DFT results

When Zr4C2NO in Cmmm is calculated with DFT-r2SCAN, the transverse sound velocity v<sub>t</sub> of the polycrystalline aggregate is 4.788 km s⁻¹ and the elastic-constant Debye temperature T<sub>D</sub> is 678.8 K.

When Cs<sub>2</sub>CdGeSO<sub>3</sub> in P1 is calculated with MACE-MPA-0 (machine-learned potential), the transverse sound velocity v<sub>t</sub> of the polycrystalline aggregate is 1.676 km s⁻¹ and the elastic-constant Debye temperature T<sub>D</sub> is 195.1 K.